DFT results

According to DFT-PBEsol, interstitial F complexed with a substitutional Si dopant (Fᵢ–Si_Ge) in diamond-cubic Ge (defect charge +1, point-group symmetry C1, measured lattice constants) has a Si-F bond distance at the defect in the 64-site cell with one k-point of 1.707 Å.